Simulation summary

DFT (r2SCAN) run on Ca2PdZn in P2_1/m, monoclinic finished: n(Pd 4d) per atom summed over filled states = 9.7, occupied Pd 4d band center relative to the Fermi level = -3.05 eV, n(Zn 3d) per atom summed over filled states = 10, occupied Zn 3d band center relative to the Fermi level = -7.47 eV
r2SCAN+rVV10 run on orthorhombic copper monotelluride finished: n(Cu 3d) per atom summed over filled states = 9.8, occupied Cu 3d band center relative to the Fermi level = -2.98 eV, n(Te 5s) per atom summed over filled states = 1.9, occupied Te 5s band center relative to the Fermi level = -11.53 eV, n(Te 5p) per atom summed over filled states = 4.4, occupied Te 5p band center relative to the Fermi level = -3.29 eV
r2SCAN+rVV10 run on Fr2SnTeS2 in C2/m, monoclinic finished: cell volume per atom = 40.5 Å³ per atom
hybrid DFT (HSE06) run on AgCoRhF6 in P312 finished: theoretical Eg^dir = 3.75 eV
DFT (r2SCAN) run on Mg2NiIr in Fm-3m, cubic finished: ε1 at 633 nm = -11, ε2 at 633 nm = 15
DFT (r2SCAN) run on Pd4SnSb3 in Imm2, orthorhombic finished: n(Pd 4d) per atom summed over filled states = 9.3, occupied Pd 4d band center relative to the Fermi level = -3.62 eV, n(Sn 5s) per atom summed over filled states = 1.5, occupied Sn 5s band center relative to the Fermi level = -7.53 eV, n(Sn 5p) per atom summed over filled states = 2.5, occupied Sn 5p band center relative to the Fermi level = -3.34 eV
r2SCAN+rVV10 run on 4Ha-niobium diselenide finished: C11 = 151 GPa, C12 = 52.0 GPa, C13 = 10.9 GPa, C33 = 43.8 GPa, C44 = 11.8 GPa
DFT (r2SCAN) run on Sr3Mg2Au3Sn in Amm2, orthorhombic finished: heat of formation = -0.68 eV/atom
r2SCAN+rVV10 run on InVTe3 in P2_1/m, monoclinic finished: Te 5s-band center vs. VBM (occupied states) = -11.06 eV, n(Te 5p) per atom summed over filled states = 4.4, Te 5p-band center vs. VBM (occupied states) = -2.61 eV
DFT (r2SCAN) run on WAlGe in P3_212, trigonal finished: lightness (L*) = 73, CIE a* = 2, CIE 1976 b* coordinate = -1, CIE 1976 a,b chroma = 2
DFT (r2SCAN) run on CsAg2HfF8 in C2/m, monoclinic finished: μ_0M_s = 0.052 T
DFT (r2SCAN) run on Y6CuAg5 in Immm finished: worst-axis resistivity scaling figure of merit ρ0 × λ = 14.0 ×10⁻¹⁶ Ω m²